First-principles data

With DFT (r2SCAN), we obtain for MnPtAl in P6_3/mmc a shear modulus of 55 GPa and a Young's modulus of 146 GPa.
Calculations on Li2BeSiO4 in I-4 with DFT (r2SCAN) yield a shear modulus of 76 GPa and a Young's modulus of 188 GPa.